DFT results

crystal & symmetry & case & theory & remark & result & lab value \\
\hline
MnCoB2 & Pmc21 & - & r2SCAN & - & enthalpy of formation -0.31 eV per atom & - \\
Pd3Ge2O5 & P2/c & - & r2SCAN & the magnetic order is undecided & net magnetization 0.08 Bohr magnetons per atom & - \\
Li5GaS4(0001) surface & P3121 & another cut & r2SCAN & - & surface energy γ 0.34 J m⁻² & - \\
AlF & P3 & - & r2SCAN & - & ρ 2.97 g/cm^3; decomposition energy ΔEd (compound minus competing phases) 50 meV/atom; cohesive energy 4.76 eV per atom; D(EF) 0.12 per eV per atom & - \\
BaCaS2 & Pnma & - & r2SCAN & - & ρ 3.52 g/cm^3; decomposition energy ΔEd (compound minus competing phases) 76 meV/atom; cohesive energy 4.87 eV per atom & - \\
Ti2RuO6 & P21/c & - & r2SCAN & - & ρ 5.17 g/cm^3; decomposition energy ΔEd (compound minus competing phases) 16 meV/atom; cohesive energy 6.23 eV per atom; D(EF) 0.17 per eV per atom & - \\
Sr2RhO5 & Pnma & - & r2SCAN & - & spin-spiral energy gain over the lowest collinear state 1.0 meV per magnetic atom; magnitude of the spin-spiral wave vector q 199 ° per nm; spin-spiral period length 2π/q 18 Å; angular deviation δθ from collinearity for the nearest twisted spin pair in the magnetic spiral 89 deg & - \\
MnFeF6 & C2/c & - & r2SCAN+U & - & ρ 3.70 g/cm^3 & - \\
Cu3MoO6 & P21/c & - & r2SCAN & - & maximum on-site magnetic moment 0.62 μB; saturation magnetization 0.09 T; energy change from FM to the most stable non-FM ordering -60 meV per magnetic atom & - \\
Ba3Mo2As4 & Cm & - & r2SCAN & - & volume per atom 29.2 A^3/atom & - \\
CuSc2O3(TeO3) & P21/c & - & r2SCAN & - & calculated Eg 1.63 eV & - \\
NiSnSb2S6 & R3 & - & r2SCAN+rVV10 & - & maximum on-site magnetic moment 1.32 μB; saturation magnetization 0.00 T; energy change from FM to the most stable non-FM ordering -36 meV per magnetic atom & - \\
Hf2Ni5N & Pm & - & r2SCAN & - & enthalpy of formation -0.65 eV per atom & - \\
Ca2BeO3 & Cmcm & - & HSE06 & - & calculated Eg 5.15 eV & - \\
Ca2ScSbO6 & P21/c & - & HSE06 & - & calculated smallest valence-to-conduction band separation at the same k-point 5.98 eV & - \\
WOSe & P312 & - & r2SCAN+rVV10 & - & volume per atom 16.1 A^3/atom & - \\
Zr2WSe7 & P1 & - & r2SCAN+rVV10 & - & calculated smallest valence-to-conduction band separation at the same k-point 0.23 eV & - \\
WMo2N & Pmma & - & r2SCAN & - & ρ 12.47 g/cm^3; decomposition energy ΔEd (compound minus competing phases) 68 meV/atom; cohesive energy 6.21 eV per atom; D(EF) 0.57 per eV per atom & - \\
SrMnN2 & P21/c & - & r2SCAN & - & maximum on-site magnetic moment 1.90 μB; saturation magnetization 0.00 T; energy change from FM to the most stable non-FM ordering -102.2 meV per magnetic atom & - \\
TaMn & I41/amd & - & r2SCAN & - & bulk modulus 147 GPa & - \\
InAl(BO3)2 & C2 & - & evGW0 & - & calculated Eg 5.63 eV & - \\
VN & P63/mmc & no spin & r2SCAN & - & ρ 6.29 g/cm^3; cohesive energy 5.95 eV per atom; D(EF) 0.541 per eV per atom & VN (B1 rock-salt, Fm-3m): density 6.04 g/cm³ (directly measured, not X-ray); VN (NaCl type, Fm-3m): cohesive energy 6.395 eV per atom \\
Fe3Ru4Al8 & R-3m & - & r2SCAN & - & calculated Eg 0.00 eV & - \\
BaMoO3 & P63/mmc & - & r2SCAN & - & volume per atom 13.6 A^3/atom & - \\